DFT results

CaYAl₃O₇ [P2₁]; r²SCAN; distance to the next valence band 0.00 eV
TlIn₂CrBr₆ [P2₁/c]; r2SCAN+U+rVV10; magnetisation 0.11 T
ordered CdTe₀.₈S₀.₂ [R3m]; r2SCAN+rVV10; electron mass (in the ab plane) 0.13 m_e; electron mass (along c) 0.12 m_e
CsBa₂ReO₆ [R3̄]; r²SCAN; distance to the next valence band 0.11 eV
KCuZrCl₆ [P3̄1c]; r2SCAN+rVV10; electron density of states mass 5.5 m_e; effective density of conduction states at 300 K 3.3e+20 per cm³; distance to the next conduction band 0.00 eV; hole density of states mass 39 m_e; effective density of valence states at 300 K 6.2e+21 per cm³; distance to the next valence band 0.00 eV
ThTe2I2 [C2/m]; r2SCAN+rVV10; hole density of states mass 4.2 m_e; effective density of valence states at 300 K 2.2e+20 per cm³; distance to the next valence band 0.25 eV
Rb₄TlCu₃F₁₂ [Im3̄m]; r2SCAN+U; electrons per atom (filled shells, Rb 4p) 6.0; band centre from the valence band top (filled shells, Rb 4p) -9.24 eV; electrons per atom (filled shells, Tl 6s) 1.2; band centre from the valence band top (filled shells, Tl 6s) -4.21 eV; electrons per atom (filled shells, Tl 6p) 0.5; band centre from the valence band top (filled shells, Tl 6p) -6.01 eV
ZnUSbO₆ [P3̄1c]; r2SCAN+U; nearest neighbours (Sb–O) 1.99 Å; nearest neighbours (Zn–O) 2.10 Å; nearest neighbours (U–O) 2.18 Å
In2S3 [Pbam]; r2SCAN+rVV10; nearest neighbours (In–S) 2.43 Å
MnCu₂Au₆ [C2/m]; r²SCAN; sizes of spin moments (with spin-orbit coupling, Mn) 4.19 μB
Mg₂RhIr [Cm]; r²SCAN; mean interband ε2 from 800 to 2500 nm 24
Pb₂(BO₃)Br [P321]; r²SCAN; hole mass (in the ab plane) 1.2 m_e; hole mass (along c) 1.8 m_e
Mg4Pt5Zn [P4/mmm]; r²SCAN; reflectance (450 nm) 57 %; reflectance (550 nm) 59 %; reflectance (633 nm) 64 %; reflectance (650 nm) 64 %
LiHfAu [P4/nmm]; r²SCAN; absorption of a small sphere in water (400 to 700 nm) 12 μm²/μm³; absorption of a small sphere in water (700 to 1350 nm) 7.0 μm²/μm³
La₂NiPuO₈ [P1̄]; r2SCAN+U; volume 14.2 Å³/atom
Sc₂MgZn₁₆ [R3m]; r²SCAN; colour CIELAB (L*) 82; colour CIELAB (a*) 0.00; colour CIELAB (b*) -4; colour CIELAB (C*) 4